{"compound": "a single Cu adatom on Co(0001) with a quarter monolayer of C", "method": "RPBE", "remark": "the added element's arrangement is assumed", "closest C separation at the diffusion saddle point (lowest-barrier hop) [Å]": 2.00, "Bader partial charge at the lowest-barrier hop's transition state [e]": 0.39}
{"compound": "β-gallium sesquioxide", "space_group": "C2/m", "system": "complex formed by a C atom occupying an O lattice site and a Li interstitial, charge 0, spin 1/2, on the O site with 4 Ga at a mean 2.01 Å, about C1 symmetry, nucleus: O with 3 Ga at 1.84 to 1.96 Å, 3.03 Å from the atom with the most spin", "method": "r²SCAN on HSE06 geometries", "remark": "this charge is never the stable one", "¹⁷O quadrupolar coupling constant C_Q [MHz]": 6.62, "Voronoi spin population of the atom [electrons]": 0.029}